First-principles data

The point defect Zr_Sc (site 2 of 2) in Sc2Ga2AlN5 [R3m, No. 160] (sublattice concentration 1/8) was studied in DFT-r2SCAN, where its cell parameter a equals 3.059 Å, its lattice constant c equals 37.06 Å, its ⟨dNN⟩ (dopant site, 6-fold coordination) equals 2.208 Å and its per-atom volume change ΔV/V0 equals 0.561 %.

The point defect Zr_i⁰ in Zr4Ag [I4/mmm, No. 139] (25-atom supercell) was studied in OFR2, where its average DOS within approximately ±0.4 eV of the Fermi level equals 1.060 states/eV per atom.

TiAl2 [P2/m] was studied in SCAN, where its theoretical band gap equals 0.00 eV.

Within DFT-PBEsol, the point defect V_O⁰ (5-fold site) in Sr2ScSbO6 [C2/m, No. 12] (30-atom host supercell, chemical potentials taken from the elemental phases) is found to have a defect formation enthalpy ΔHf of 4.18 eV.